Simulation summary

We ran Stillinger-Weber (force field) on Cd5ZnSe2Te4 (P3m1) (remark: without LO-TO splitting) and found that its ω_max(Γ) is 266 cm⁻¹.